When monoclinic Mg₂HfO₄ (C2/m, no. 12) (under biaxial strain of -2.25% in the (100) plane) is calculated with DFT-r2SCAN, the lattice constant a is 11.21 Å, the lattice constant b is 3.228 Å, the lattice constant c is 5.018 Å, the density is 5.542 g/cm³, the mean distance to the nearest neighbour is 1.957 Å and the shortest distance from Mg to its first shell of neighbours is 1.927 Å.